HSE06 run on 4H-SiC, substitutional Cd on the Si site, 4H polytype, charge 0, spin 1, on the hexagonal site of Si, about Cs symmetry, nucleus: C with 3 Si at 1.84 to 1.86 Å and 1 Cd at 2.20 Å, with the most spin, mean of 3 alike finished: A_iso(¹³C) = 17.6 MHz, dipolar ¹³C hyperfine coupling constant T (A∥ = a_iso + 2T) = 19.1 MHz, spin-up minus spin-down electron count in the atom's Voronoi cell = 0.412 electrons, spin-up minus spin-down s occupation in the atom's PAW sphere = 0.012 electrons, p contribution to the site's PAW-sphere spin magnetisation = 0.224 electrons